Y$_{4}$Zr$_{3}$O$_{12}$ (space group #2); r2SCAN; density 5.41 g/cm³; energy above competing phases -13 meV/atom; cohesive energy 7.40 eV/atom